First-principles data

formula, system, method, result
first intermediate in the aqueous cleavage of the Si-Si bond of SiF-Si across the dimer of a nine-atom cage cut from Si(100) and capped with H (a cluster model of silicon) by water, "3 further explicit waters, in pure water, associative path; at this point: adduct", B3LYP-D4/C-PCM, Si-Si bond distance (bond to the leaving group) 2.385 Å; new Si–O bond length 1.736 Å; angle between the newly formed bond and the leaving-group bond 126 deg
second intermediate in the aqueous cleavage of the Si-Si bond of SiH(NH2)2-SiH3 (a cluster model of silicon-rich nitride) by F⁻, "3 further explicit waters, etchant at 1 mol/L, associative path; at this point: with the bond broken and a new group on the center", B3LYP-D4/C-PCM, Si-Si bond distance (bond to the leaving group) 5.005 Å; new Si–F bond length 1.634 Å; angle between the newly formed bond and the leaving-group bond 131 deg